First-principles data

r²SCAN+rVV10 on r²SCAN geometries gives cleavage through a sheet of Y on Mo sites in the (100) plane of Mo [Im-3m] (2.52 Y per nm² or 1 per 4 primitive cells of the plane, neutral cell, cut between atomic planes 1.58 Å apart) (remark: the same calculation in r2SCAN missed its lab check; r2SCAN probably overstates the clean faces' magnetism) an E_seg per Y atom (bulk → relaxed cleavage surface, negative values weaken cohesion) of -3.55 eV and a relative shift of the relaxed separation work from the pure-crystal value of -19.1 %.